Calculated properties

We ran r²SCAN with HSE06 band edges on the O vacancy in In₆TeO₁₂ (space group R3̄, #148) (site 18f at 0.02 0.22 0.4) (remark: further charges may be stable) and found that its (2+/0) defect level above the top of the valence band is 2.79 eV and its (2+/0) defect level below the bottom of the conduction band is 0.08 eV.